Computed values

Ru(0001) (clean surface), surface Ru atom (bonded to 9 Ru, and to Cl and Al of the adsorbate; level with the adsorbate-free surface's top heavy atom; one of 2 alike) beside intact adsorbed AlCl3, 0.99 nm⁻² coverage by PBEsol ΔSCF on r2SCAN+rVV10 geometries (remark: its lab check passed, but had no case like this; at best metastable, as a reacted form is lower) → core-level Ru 3d5/2 binding energy (from the Fermi level, calibrated to one measured line) 279.81 eV, core-level Ru 3d5/2 binding-energy shift (relative to the substrate's own line) -0.18 eV